Computed values

Formula  Symmetry  Case  Theory  Remark  Substitution energy [eV]
ordered VPtS₁.₅Se₂.₅  No. 8  Cl(S) (site 2 of 3), 1 out of 6  r2SCAN+D3(BJ)  -  0.0
galena (lead sulphide)  -  Ru(Pb), 1 out of 16  PBEsol  -  2.8
TiCr₂  No. 227  Rh(Ti), 1 out of 8  optB88-vdW  doubtful: it includes the strain energy of another functional's geometry  0.5
thortveitite-type YDS  -  Au(Si), 1 out of 6  LDA  doubtful: it includes the strain energy of another functional's geometry  11.8
MgNi₂  No. 227  Mn(Ni), 1 out of 16  PBEsol  -  0.5
CoPdNi₂Te₆  No. 146  Mn(Ni) (next to 1 Pd and 6 Te), 1 out of 6  GAM  doubtful  0.0
Ba₃Zn₃Ga  No. 2  K(Ba) (7-fold site), 1 out of 12  PET-OMAD-S (machine-learned potential)  -  0.6
Zr₂Ta₂MoC₅  No. 8  B(C) (next to 6 Ta), 1 out of 15  r2SCAN+SOC  doubtful: it includes the strain energy of another functional's geometry  0.0
In5Ga2P5As2  Imm2  Te substituting for As (next to 4 In), 1 in 4  HSE06  -  1.1
KN₂O₂SF₅  No. 11  Se(S), 1 out of 4  PET-OMat-S+D3(BJ) (machine-learned potential)  -  0.6
tetragonal strontium titanium oxide  -  Mo(Sr), 1 out of 8  r2SCAN+rVV10  -  8.0
L12 Pd₃Sn  No. 221  Sb(Pd), 1 out of 24  r2SCAN  -  1.6
Sc₃Rh₄Zn  No. 166  Lu(Sc) (14-fold site), 1 out of 12  HSE06  -  0.4
Sr3V2O8  R-3m  P substituting for V, 1 in 8  PBEsol  -  -0.3
Hf₂Ge  No. 189  Zr(Hf) (11-fold site), 1 out of 18  OFR2  doubtful: it includes the strain energy of another functional's geometry  -0.3
Hf2ZrTiSe8  P2/m  Y substituting for Hf, 1 in 6  MACE-MPA-0+D3(BJ) (machine-learned potential)  -  0.0
Zr₅Sn₃Si  No. 193  As(Si), 1 out of 4  PBEsol  -  -0.6
NbO  Pm-3m  F substituting for O, 1 in 12  r2SCAN  -  1.8
AgTaS₃  No. 63  Pt(Ag), 1 out of 6  r2SCAN+SOC  doubtful: it includes the strain energy of another functional's geometry  1.2
MgBi₂O₆  No. 136  Ta(Bi), 1 out of 8  PBEsol  -  -6.9
Ni₂Cu₄Al₉  No. 164  Fe(Ni), 1 out of 6  PBEsol  -  0.3
δ-Al₃Ni₂  No. 164  Cu(Ni), 1 out of 18  HSE06  -  0.9
zinc metagermanate (ZnGeO₃)  No. 62  Ag(Zn), 1 out of 8  r2SCAN  -  4.1
BaMnGa₃  No. 123  Zn(Ga), 1 out of 18  r2SCAN  doubtful  0.8
L10 VRh  -  Ag(V), 1 out of 16  PET-OMAD-S (machine-learned potential)  -  1.4
hexagonal close-packed magnesium metal  -  Ag(Mg), 1 out of 36  LDA  doubtful: it includes the strain energy of another functional's geometry  -0.3
C15 NbCo₂  -  Ti(Co), 1 out of 16  rSCAN  -  -0.6
InGaO₃ II  -  Y(In), 1 out of 6  mBEEF  doubtful: it includes the strain energy of another functional's geometry  -5.1
Nb₄InC₂P  No. 187  Cl(P), 1 out of 4  SOGGA  -  1.4
CdHg₂SeTe₂  No. 119  Al(Cd), 1 out of 5  r2SCAN  doubtful  0.2
YPdTl  No. 157  Sn(Tl), 1 out of 9  r2SCAN+D3(BJ)-ATM  -  -0.9
cubic Laves phase NbCr₂  -  Ga(Cr), 1 out of 16  r2SCAN  -  -1.1